With transition-state theory on rev-vdW-DF2//r²SCAN+rVV10, we obtain for the reaction [C6H4N3]* + HfCp(NMe2)3 → NMe2* + [C6H4N3]Hf(C5H5)(NMe2)2* (HfCp(NMe2)3 = (cyclopentadienyl)tris(dimethylamido)hafnium) at a full inhibitor layer of benzotriazole (bound by benzotriazole + OH* → C6H4N3* + H2O; 4.2 per nm²) on OH-terminated amorphous HfO2 (6.7 OH nm⁻²) (lateral cell area 1.19 nm², under 10 Pa of gas) (remark: not checked against measurements; a higher saddle may lie on the way; from a constrained structure, not a true saddle; one patch of a glass that a learned potential made; with estimated vibrations) an E_a(from adsorbed state, 250 °C) in the Arrhenius rate law of 2.94 eV, a log10 of the rate constant from the adsorbed state in s⁻¹ at 250 °C of -20.3 and a base-10 logarithm of the reactive sticking coefficient, 250 °C of -32.5.
With transition-state theory on rev-vdW-DF2//r²SCAN+rVV10, we obtain for the reaction O-[C3H9Si]* + Hf(NMe2)4 → O-Hf(NMe2)3* + [C3H9Si]NMe2 (Hf(NMe2)4 = tetrakis(dimethylamido)hafnium) at a full inhibitor layer of (dimethylamino)trimethylsilane (bound by SiMe3(NMe2) + H* → SiC3H9* + C2H7N; 2.3 per nm²) on hydroxylated rutile SnO2(110), with 4.7 terminal OH and 4.7 bridging OH per nm² (1.29 nm² cell, gas at 10 Pa) (remark: not checked against measurements; a higher saddle may lie on the way; an unconfirmed saddle; may be too low, as electrons probably enter the slab's coarsely sampled conduction band; other bonds change too; sensitive to the slab's thickness; the true top may be higher; with estimated vibrations) an E_a(from adsorbed state, 250 °C) in the Arrhenius rate law of 1.84 eV, a log10 of the rate constant from the adsorbed state in s⁻¹ at 250 °C of -7.9, a common logarithm of the rate coefficient for the reverse process (per second) at 250 °C of -13.5 and a base-10 logarithm of the reactive sticking coefficient, 250 °C of -22.6.
With transition-state theory on rev-vdW-DF2//r²SCAN+rVV10, we obtain for the reaction CoCp(CO)2 → C7H4CoO2* + H* (by C-H scission; CoCp(CO)2 = dicarbonyl(cyclopentadienyl)cobalt) on Cu(111) (clean surface) (lateral cell area 0.88 nm², under 10 Pa of gas) (remark: this method missed its lab check on sticking probabilities; a structure isn't fully relaxed) an E_a(from adsorbed state, 250 °C) in the Arrhenius rate law of 1.16 eV and a log10 of the rate constant from the adsorbed state in s⁻¹ at 250 °C of 2.1.
Calculations on the reaction Ru(dmbd)(CO)3 → C9H9O3Ru* + H* (by C-H scission; Ru(dmbd)(CO)3 = tricarbonyl(2,3-dimethylbutadiene)ruthenium) on bare W-terminated WC(0001) (lateral cell area 0.88 nm², under 10 Pa of gas) with transition-state theory on rev-vdW-DF2//r²SCAN+rVV10 (remark: this method missed its lab check on sticking probabilities; a lower path may exist; crowded by its periodic images; with estimated vibrations) yield an E_a(from adsorbed state, 250 °C) in the Arrhenius rate law of 0.66 eV, a log10 of the rate constant from the adsorbed state in s⁻¹ at 250 °C of 6.9, a common logarithm of the rate coefficient for the reverse process (per second) at 250 °C of -2.1 and a base-10 logarithm of the reactive sticking coefficient, 250 °C of 0.0.